r2SCAN+rVV10 gives the reaction Si-O + H2 → Si-H + H-O of one molecule with one Si-O bond in amorphous SiO2 (densified) (TS structure for a 1.62 Å scissile bond chosen as representative, where the attacked silicon has 4 O ligands and the leaving oxygen binds 2 Si at 137° to the bond) (remark: the glass is a bond-switching model) a Bader atomic charge Q of the attacked silicon centre of 3.22 e, a QTAIM charge of the leaving O atom of -1.55 e, a Bader effective charge of the attacking H atom from the molecule of -0.61 e and a partial charge (Bader) on the transferred H of 0.60 e.
r2SCAN+rVV10 predicts that the reaction Si-O + H2S → Si-SH + H-O of one molecule with one Si-O bond in borophosphosilicate glass (BPSG) with 3 B and 2 P atoms per 14 Si atoms (Si28B6P4O75 cell) (TS structure for a 1.61 Å scissile bond chosen as representative, where the attacked silicon has 4 O ligands and the leaving oxygen binds 2 Si at 150° to the bond) (remark: the glass is a bond-switching model) has a Bader atomic charge Q of the attacked silicon centre of 3.19 e, a QTAIM charge of the leaving O atom of -1.52 e, an atoms-in-molecules (AIM) net charge of the molecule's sulfur of -0.58 e and a partial charge (Bader) on the transferred H of 0.57 e.
r2SCAN+rVV10 gives the reaction Si-H + H2 → Si-H + H2 of one molecule with one Si-H bond in hydrogenated amorphous silicon carbonitride (SiCN:H) with 21% H (modelled as Si46N32C26H28) (at one 1.47 Å bond picked for a low transition state, with the attacked Si bonded to 1 H, 2 N and 1 C, and the leaving H to 1 Si, before the molecule comes) (remark: the glass is a bond-switching model) a Bader atomic charge Q of the attacked silicon centre of 2.86 e and a QTAIM charge of the leaving H atom of -0.67 e.
r2SCAN+rVV10 gives the reaction Si-N + H2 → Si-H + H-N of one molecule with one Si-N bond in amorphous Hf2Si2O5N2 (at one 1.71 Å bond picked for a low transition state, with the attacked Si bonded to 2 O and 2 N, and the leaving N to 1 Si and 3 Hf at angles of 84°, 123° and 134° to the bond, at the transition state) (remark: a learned potential made the glass; other bonds change too; the attacked bond doesn't fully break; a higher saddle may lie on the way) a Bader atomic charge Q of the attacked silicon centre of 3.15 e, a QTAIM charge of the leaving N atom of -1.76 e, a Bader effective charge of the attacking H atom from the molecule of -0.61 e and a partial charge (Bader) on the transferred H of 0.38 e.
r2SCAN+rVV10 predicts that the reaction Si-O + HBr → Si-Br + H-O of one molecule with one Si-O bond in La2Si2O7 (amorphous) (a single Si–O bond of 1.61 Å picked for a low-lying TS, where the attacked Si has 4 O neighbours and the leaving O has 1 Si and 2 La, inclined at 97° and 113° to the bond, in the reacted structure) (remark: a learned potential made the glass; other bonds change too; the molecule splits at another bond first; the attacked bond doesn't fully break) has a Bader atomic charge Q of the attacked silicon centre of 3.20 e, a QTAIM charge of the leaving O atom of -1.48 e, an atoms-in-molecules (AIM) net charge of the molecule's bromine of -0.71 e and a partial charge (Bader) on the transferred H of 0.67 e.
r2SCAN+rVV10 predicts that the reaction Si-O + HCl → Si-Cl + H-O of one molecule with one Si-O bond in MgSiO3 (amorphous) (at one 1.62 Å bond picked for a low product, with the attacked Si bonded to 4 O, and the leaving O to 1 Si and 2 Mg at angles of 93° and 145° to the bond, before the molecule comes) (remark: a learned potential made the glass) has a Bader atomic charge Q of the attacked silicon centre of 3.22 e and a QTAIM charge of the leaving O atom of -1.63 e.
r2SCAN+rVV10 gives the reaction Si-CH3 + CH3OH → Si-OCH3 + CH4 of one molecule with one Si-CH3 bond in porous organosilicate glass (SiCOH) with a CH3:Si ratio of 2:3 (Si27C18O45H54 model) (for a single bond of 1.83 Å chosen as representative, the attacked Si having 3 O and 1 C nearest neighbours and the leaving C having 3 H and 1 Si at 110°, 110° and 112° to the bond, molecule adjacent prior to reaction) (remark: the glass is a bond-switching model) a Bader atomic charge Q of the attacked silicon centre of 3.16 e, a QTAIM charge of the leaving C atom of -0.75 e, an atoms-in-molecules (AIM) net charge of the molecule's oxygen of -1.19 e and a partial charge (Bader) on the transferred H of 0.62 e.
r2SCAN+rVV10 predicts that the reaction Si-N + H2S → Si-SH + H-N of one molecule with one Si-N bond in amorphous Si2N2O (at one 1.73 Å bond picked as typical, with the attacked Si bonded to 1 O and 3 N, and the leaving N to 3 Si at angles of 108° and 111° to the bond, before the molecule comes) (remark: a learned potential made the glass) has a Bader atomic charge Q of the attacked silicon centre of 3.15 e and a QTAIM charge of the leaving N atom of -2.32 e.
r2SCAN+rVV10 gives the reaction Si-C + HBr → Si-Br + H-C of one molecule with one Si-C bond in amorphous SiOC (9 at.% C, no H, modeled as Si42C10O64) (at one 1.97 Å bond picked for a low transition state, with the attacked Si bonded to 2 O and 2 C, and the leaving C to 4 Si at angles of 84°, 104° and 129° to the bond, before the molecule comes) (remark: the glass is a bond-switching model) a Bader atomic charge Q of the attacked silicon centre of 3.02 e and a QTAIM charge of the leaving C atom of -2.68 e.
r2SCAN+rVV10 gives the reaction Si-O + HBr → Si-Br + H-O of one molecule with one Si-O bond in amorphous SiO2 containing one OH for every six silicon atoms (simulated as Si36O75H6) (TS structure for a 1.59 Å scissile bond chosen as representative, where the attacked silicon has 4 O ligands and the leaving oxygen binds 2 Si at 172° to the bond) (remark: the glass is a bond-switching model; the attacked bond doesn't fully break) a Bader atomic charge Q of the attacked silicon centre of 3.19 e, a QTAIM charge of the leaving O atom of -1.55 e, an atoms-in-molecules (AIM) net charge of the molecule's bromine of -0.66 e and a partial charge (Bader) on the transferred H of 0.70 e.
r2SCAN+rVV10 predicts that the reaction Si-N + H2S → Si-SH + H-N of one molecule with one Si-N bond in amorphous SiOCN with 11% H (modelled as Si40O40N18C10H14) (at one 1.75 Å bond picked for a low product, with the attacked Si bonded to 2 O and 2 N, and the leaving N to 3 Si at angles of 125° and 126° to the bond, in the product) (remark: the glass is a bond-switching model) has a Bader atomic charge Q of the attacked silicon centre of 3.08 e, a QTAIM charge of the leaving N atom of -1.99 e, an atoms-in-molecules (AIM) net charge of the molecule's sulfur of -0.68 e and a partial charge (Bader) on the transferred H of 0.45 e.
r2SCAN+rVV10 predicts that the reaction Si-O + H2O → Si-OH + H-O of one molecule with one Si-O bond in TiSi2O6 (amorphous) (in the reactant complex for cleavage of one typical Si–O bond (length 1.61 Å, Si–O–Si angle 155°, Si center bound to 4 O, departing O to 2 Si)) (remark: a learned potential made the glass; other bonds change too) has a Bader atomic charge Q of the attacked silicon centre of 3.26 e, a QTAIM charge of the leaving O atom of -1.64 e, an atoms-in-molecules (AIM) net charge of the molecule's oxygen of -1.27 e and a partial charge (Bader) on the transferred H of 0.64 e.
r2SCAN+rVV10 gives the reaction Si-H + H2 → Si-H + H2 of one molecule with one Si-H bond in SiN:H (Si-rich, amorphous, H content 13 at.%, model Si52N56H16) (at one 1.5 Å bond picked for a low transition state, with the attacked Si bonded to 1 H, 1 N and 2 Si, and the leaving H to 1 Si, in the product) (remark: the glass is a bond-switching model; the search may have missed a lower form) a Bader atomic charge Q of the attacked silicon centre of 1.44 e and a Bader effective charge of the attacking H atom from the molecule of -0.65 e.
r2SCAN+rVV10 predicts that the reaction Si-CH3 + CH3OH → Si-OCH3 + CH4 of one molecule with one Si-CH3 bond in a-SiC:H (42 at.% H, Si40C44H60) (typical site, 1.88 Å Si–C bond between the attacked Si (bonded to 4 C) and the leaving C (bonded to 3 H and 1 Si, at 106°, 108° and 120° to the bond), encounter complex before reaction) (remark: the glass is a bond-switching model) has a Bader atomic charge Q of the attacked silicon centre of 2.78 e, a QTAIM charge of the leaving C atom of -0.76 e, an atoms-in-molecules (AIM) net charge of the molecule's oxygen of -1.19 e and a partial charge (Bader) on the transferred H of 0.60 e.
r2SCAN+rVV10 predicts that the reaction Si-O + NH3 → Si-NH2 + H-O of one molecule with one Si-O bond in Zn2SiO4 (amorphous) (at the TS, attacked Si[4O] on a representative 1.63 Å bond, leaving O[1Si, 2Zn] at 124° and 129° to the bond) (remark: a learned potential made the glass; other bonds change too; the attacked bond doesn't fully break) has a Bader atomic charge Q of the attacked silicon centre of 3.19 e, a QTAIM charge of the leaving O atom of -1.44 e, an atoms-in-molecules (AIM) net charge of the molecule's nitrogen of -1.44 e and a partial charge (Bader) on the transferred H of 0.65 e.
r2SCAN+rVV10 gives the reaction Si-O + H2S → Si-SH + H-O of one molecule with one Si-O bond in HfSiO4 (amorphous) (prior to gas exposure, at one typical 1.62 Å bond between the Si to be attacked (bound to 4 O) and the leaving O (bound to 2 Si, bond angle 138°)) (remark: a learned potential made the glass) a Bader atomic charge Q of the attacked silicon centre of 3.26 e and a QTAIM charge of the leaving O atom of -1.63 e.
r2SCAN+rVV10 gives the reaction Si-O + H2S → Si-SH + H-O of one molecule with one Si-O bond in organosilicate glass (SiCOH) with one methyl group to three Si (modelled as Si30C10O55H30) (at one 1.6 Å bond picked as typical, with the attacked Si bonded to 4 O, and the leaving O to 2 Si at an angle of 145° to the bond, at the transition state) (remark: the glass is a bond-switching model) a Bader atomic charge Q of the attacked silicon centre of 3.17 e, a QTAIM charge of the leaving O atom of -1.51 e, an atoms-in-molecules (AIM) net charge of the molecule's sulfur of -0.49 e and a partial charge (Bader) on the transferred H of 0.53 e.
r2SCAN+rVV10 predicts that the reaction Si-C + H2S → Si-SH + H-C of one molecule with one Si-C bond in Si32C16O48H32 supercell representing OSG (SiCOH) with one CH2 bridge per three oxygen bridges (for a single bond of 1.85 Å chosen as representative, the attacked Si having 2 O and 2 C nearest neighbours and the leaving C having 2 H and 2 Si at 110°, 110° and 111° to the bond, molecule adjacent prior to reaction) (remark: the glass is a bond-switching model) has a Bader atomic charge Q of the attacked silicon centre of 3.03 e, a QTAIM charge of the leaving C atom of -1.45 e, an atoms-in-molecules (AIM) net charge of the molecule's sulfur of 0.04 e and a partial charge (Bader) on the transferred H of -0.01 e.
r2SCAN+rVV10 predicts that the reaction Si-C + CH3OH → Si-OCH3 + H-C of one molecule with one Si-C bond in a-SiBCN containing 8 at.% H (Si28B24N54C8H10 cell) (for a single bond of 1.9 Å chosen as representative, the attacked Si having 3 N and 1 C nearest neighbours and the leaving C having 2 B and 2 Si at 99°, 107° and 119° to the bond, molecule adjacent prior to reaction) (remark: the glass is a bond-switching model; other bonds change too) has a Bader atomic charge Q of the attacked silicon centre of 3.00 e, a QTAIM charge of the leaving C atom of -2.74 e, an atoms-in-molecules (AIM) net charge of the molecule's oxygen of -1.33 e and a partial charge (Bader) on the transferred H of 0.61 e.
r2SCAN+rVV10 gives the reaction Si-Si + HBr → Si-Br + H-Si of one molecule with one Si-Si bond in a-Si:H with 10 at.% H (H12Si108 model) (at one 2.29 Å bond picked as typical, with the attacked Si bonded to 1 H and 3 Si, and the leaving Si to 4 Si at angles of 103°, 113° and 123° to the bond, with the molecule beside it, before it reacts) (remark: a learned potential made the glass) a Bader atomic charge Q of the attacked silicon centre of 0.35 e, a QTAIM charge of the leaving Si atom of -0.18 e, an atoms-in-molecules (AIM) net charge of the molecule's bromine of -0.21 e and a partial charge (Bader) on the transferred H of 0.12 e.
r2SCAN+rVV10 predicts that the reaction Si-CH3 + CH3OH → Si-OCH3 + CH4 of one molecule with one Si-CH3 bond in methylated silica glass (SiCOH) with equal numbers of methyl groups and Si atoms (simulation cell Si22C22O33H66) (post-reaction structure, single representative site, starting from Si-C length 1.86 Å, attacked Si coordination 2 O + 2 C, leaving C coordination 3 H + 1 Si, angles at C of 110, 111 and 112 deg to the bond) (remark: the glass is a bond-switching model) has a Bader atomic charge Q of the attacked silicon centre of 3.14 e and an atoms-in-molecules (AIM) net charge of the molecule's oxygen of -1.40 e.
r2SCAN+rVV10 predicts that the reaction Si-O + NH3 → Si-NH2 + H-O of one molecule with one Si-O bond in Y2Si2O7 (amorphous) (a single Si–O bond of 1.61 Å picked for a low-lying TS, where the attacked Si has 4 O neighbours and the leaving O has 1 Si and 2 Y, inclined at 88° and 141° to the bond, in the reacted structure) (remark: a learned potential made the glass; other bonds change too; the attacked bond doesn't fully break) has a Bader atomic charge Q of the attacked silicon centre of 3.20 e, a QTAIM charge of the leaving O atom of -1.45 e, an atoms-in-molecules (AIM) net charge of the molecule's nitrogen of -1.55 e and a partial charge (Bader) on the transferred H of 0.65 e.